At the GGA-PBE level, ordered Ga<sub>0.25</sub>Al<sub>0.75</sub> (space group No. 12) shows an average DOS within approximately ±0.4 eV of the Fermi level of 0.386 states/eV per atom.
According to GGA-PBE, ordered Al<sub>0.75</sub>Ga<sub>0.25</sub>As (space group No. 221) has an average DOS within approximately ±0.4 eV of the Fermi level of 0.422 states/eV per atom.
At the GGA-PBEsol level, Ag substituting for Pd in FePdSi4 (space group R-3m) (1 in 4) shows an average DOS within approximately ±0.4 eV of the Fermi level of 0.387 states/eV per atom.
At the LDA level, a Ge atom occupying an Al lattice site (Ge<sub>Al</sub>) (next to 6 Al and 4 Pt) in Pt<sub>2</sub>CuAl<sub>6</sub> (space group No. 164) (doped with 4.17% germanium) shows an average DOS within approximately ±0.4 eV of the Fermi level of 0.329 states/eV per atom.
At the r2SCAN+D3(BJ) level, ordered NbWS<sub>0.5</sub>Se<sub>3.5</sub> (space group No. 6) (remark: doubtful) shows an average DOS within approximately ±0.4 eV of the Fermi level of 0.347 states/eV per atom.
According to GGA-PBE, Zn substituting for As (site 1 of 2) in BaSrPd4As4 (space group C2/m) (1 in 12) has an average DOS within approximately ±0.4 eV of the Fermi level of 0.492 states/eV per atom.
At the GGA-PBE level, Fe6Co4NiPd (space group I4/mmm) shows an average DOS within approximately ±0.4 eV of the Fermi level of 0.846 states/eV per atom, a DOS spin polarization near E<sub>F</sub> of -59.75 %, a maximum site-projected spin moment of 2.817 μB and an E<sub>mix</sub> (ref. Fe<sub>3</sub>Co<sub>2</sub>Ni and Fe<sub>3</sub>Co<sub>2</sub>Pd, both P4/mmm) of 9.312 meV/atom.
According to GGA-PBEsol, a P atom occupying an As lattice site (P<sub>As</sub>) in ordered Rh<sub>2</sub>Sb<sub>0.5</sub>As<sub>0.5</sub> (space group No. 166) (doped with 25% phosphorus) has an average DOS within approximately ±0.4 eV of the Fermi level of 0.419 states/eV per atom.